DFT results

* CaIr2SiGe (I4mm): MS1 formation energy per atom -0.75 eV/atom
* Zn4Mg3S5Se2 (R3m): GGA-PBEsol formation energy per atom -0.99 eV/atom
* TaN (P63/mmc): r²SCAN formation energy per atom -1.06 eV/atom; vs measured: TaN (hexagonal): formation enthalpy -251 kJ/mol, or -1.3 eV/atom (298 K)
* BeMg2P2 (P3m1): WC (remark: doubtful: it includes the strain energy of another functional's geometry) formation energy per atom -0.51 eV/atom
* Ti3Zn2Cd (Cmmm): MACE-MPA-0 (machine-learned potential) formation energy per atom -0.09 eV/atom
* alpha-GaAgO2: r2SCAN+D3(BJ) formation energy per atom -1.44 eV/atom
* YSeF (P4/nmm): SevenNet-l3i5 (machine-learned potential) formation energy per atom -2.87 eV/atom
* BiScLi2Te4 (P2/m): HSE formation energy per atom -0.97 eV/atom